DFT results

HfSiO4 [I41/amd], vacancy of O, charge -1, spin 1/2, about Cs symmetry, nucleus: Hf with 7 O at 2.11 to 2.26 Å, 3.36 Å from the atom with the most spin | r2SCAN on HSE06 geometries (remark: this charge is never the stable one) | atomic spin population (Voronoi partitioning): 0.235 electrons
alpha-quartz silicon(IV) oxide [#154], Mg(Si)–N(O) pair, charge -1, spin 1, about C1 symmetry, nucleus: O with 2 Si at 1.60 to 1.62 Å, 2.71 Å from the atom with the most spin | DD-PBE0 on HSE06 geometries | isotropic ¹⁷O hyperfine constant A_iso: -3.77 MHz | ¹⁷O dipolar hyperfine coupling T (A∥ = a_iso + 2T): -1.06 MHz | nuclear quadrupole coupling constant of ¹⁷O: -5.27 MHz | atomic spin population (Voronoi partitioning): 0.013 electrons